We ran HSE06+SOC on the Si/amorphous Ti0.50Si0.50 interface (sample 7) with Ga in place of Si at site 2 of layer 2 (neighboring atoms: 1 Ti and 4 Si) and found that its segregation energy relative to the bulk is -0.993 eV and its change in electron Schottky barrier height is 0.122 eV.

When the Si/amorphous Ti0.50Si0.50 interface (sample 23) with Sb in place of Si at site 1 of layer 1 (neighboring atoms: 1 Ti and 4 Si) is calculated with PET-MAD (a learned potential, unrelaxed), the segregation energy relative to the bulk is -0.181 eV.

We ran PET-MAD (a learned potential, unrelaxed) on the gallium interstitial at site 1, surrounded by 4 Ge and 1 Si atoms, in an amorphous Ti0.33(Si,Ge)0.67 contact layer on Si0.5Ge0.5 (sample 1) and found that its segregation energy relative to the bulk is 0.99 eV.

When In for Si in plane 4 (site 6, with 4 Si as neighbours) at a contact of amorphous Ti0.50Si0.50 on Si, wide sample 8 is calculated with HSE06 (VASP, unrelaxed), the segregation energy relative to the bulk is -0.859 eV and the change in electron Schottky barrier height is 0.285 eV.

When P for Si in plane 1 (site 1, with 2 Pt and 2 Si as neighbours) at a contact of amorphous Pt0.50Si0.50 on Si, sample 2 is calculated with PET-MAD (a learned potential, unrelaxed), the segregation energy relative to the bulk is -0.383 eV.

We ran HSE06+SOC on substitutional P on Si site 1 (2 Ge and 2 Si neighbors) in layer 5 of the a-Ti0.33(Si,Ge)0.67/Si0.5Ge0.5 interface (sample 2) and found that its segregation energy relative to the bulk is -0.656 eV and its change in electron Schottky barrier height is -1.30 eV.

When selenium incorporated in the film on the silicon site surrounded by 8 titanium and 1 silicon atoms (site 11) in sample 25 of silicon contacted with amorphous Ti0.50Si0.50 is calculated with PET-MAD (a learned potential, unrelaxed), the segregation energy relative to the bulk is -1.36 eV.

We ran HSE06+SOC on sulfur incorporated in the film on the silicon site surrounded by 6 titanium and 2 silicon atoms (site 5) in sample 6 of silicon contacted with amorphous Ti0.50Si0.50 and found that its segregation energy relative to the bulk is -2.47 eV and its change in electron Schottky barrier height is -0.0239 eV.

When As for Si in plane 2 (site 4, with 1 Ti and 4 Si as neighbours) at a contact of amorphous Ti0.50Si0.50 on Si, sample 15 is calculated with PET-MAD (a learned potential, unrelaxed), the segregation energy relative to the bulk is 0.16 eV.

When Si0.5Ge0.5 contacted by amorphous Ti0.50(Si,Ge)0.50 (wide sample 9) with B in place of Ge at site 5 of plane 2 (neighboring atoms: 3 Ge, 1 Si) is calculated with r2SCAN (VASP, relaxed), the segregation energy relative to the bulk is 0.275 eV, the change in electron Schottky barrier height is 0.172 eV and the ΔV on dopant incorporation is -12.6 Å3.

When the Se-doped a-Ti0.50(Si,Ge)0.50/Si0.5Ge0.5 interface (sample 1, dopant on Si site 2 of the film, next to 2 Ti, 3 Ge and 2 Si) is calculated with PET-MAD (a learned potential, unrelaxed), the segregation energy relative to the bulk is -1.28 eV.

We ran HSE06+SOC on In for Si in plane 1 (site 1, with 1 Ti, 1 Ge and 3 Si as neighbours) at a contact of amorphous Ti0.50(Si,Ge)0.50 on Si0.5Ge0.5, sample 17 and found that its segregation energy relative to the bulk is -1.02 eV and its change in electron Schottky barrier height is 0.152 eV.